Simulation summary

[r2SCAN-D4//ωB97X-D3(BJ)] gas-phase dissociative ionization e⁻ + InMe2(NiPr2) → InMe2⁺ + NiPr2 + 2 e⁻ (remark: not checked against measurements): thermodynamic threshold (T = 0 K) = 8.27 eV